Simulation summary

| crystal | symmetry | theory | remark | energy of mixing ΔE_mix (reference states: Ga₂Al₂N₃P and In₂Al₂N₃P, both in space group Cmm2) [meV/atom] |
|---|---|---|---|---|
| InGaAl2N3P | Cm | HSE06 | doubtful: it includes the strain energy of another functional's geometry | 14.20 |